DFT-HSE06 gives EuCa2SnPb3 (C2/c, no. 15) (remark: doubtful: it includes the strain energy of another functional's geometry) an energy of mixing from EuCa2Sn4 and EuCa2Pb4 in the Immm structure of 2.078 meV/atom.

DFT-HSE06 predicts that Eu2Ca4Sn3Pb5 (C2) (remark: doubtful: it includes the strain energy of another functional's geometry) has an energy of mixing from EuCa2Sn4 and EuCa2Pb4 in the Immm structure of 10.06 meV/atom.